DFT results

[PBEsol] monoclinic W4B3C3 (C2/m, #12), (2+2) SL: DOS within ~0.4 eV of E_F = 0.331 states/eV per atom
[HSE06] orthorhombic PdCoGe2 (Pmc2_1, #26), (1+1) SL: DOS within ~0.4 eV of E_F = 0.172 states/eV per atom
[HSE06] orthorhombic Ni3Co3Ir2 (Pmn2_1, #31), (2+2) SL: DOS within ~0.4 eV of E_F = 0.308 states/eV per atom, DOS spin polarization near E_F = -9.66 %, maximum atom-resolved spin moment = 2.227 μB
[HSEsol] α-Ta2C: DOS within ~0.4 eV of E_F = 0.199 states/eV per atom, Hill shear modulus = 158.9 GPa, VRH-averaged elastic modulus E = 403.2 GPa, elastic stiffness constant C11 = 525.7 GPa, elastic stiffness constant C12 = 192.0 GPa, elastic stiffness constant C13 = 154.6 GPa